Calculated properties

tetragonal Mn$_3$Fe$_2$CoNi$_3$ (space group No. 99)
functional: r²SCAN
epitaxial strain on MgAl$_2$O$_4$(001) (best simple symmetry-preserving lattice match): 0.10 %

bcc Li(100) on A15 Nb$_3$Au(100)
functional: r2SCAN+rVV10
interfacial work of separation: 2.23 J m-2
shortest interatomic distance across the interface: 2.56 Å
work function difference (Li minus Nb$_3$Au): -1.48 eV

rock-salt KH(100) on cubic Cu$_3$NbS$_4$(110), lattice match 3
functional: r2SCAN+rVV10 with HSE06 band edges
valence band lineup (KH measured from Cu$_3$NbS$_4$): 0.00324 eV
conduction band lineup (KH measured from Cu$_3$NbS$_4$): 1.93 eV

interface between Pb and In$_2$AsP(110)
functional: r²SCAN
interfacial energy σ: 0.526 J m-2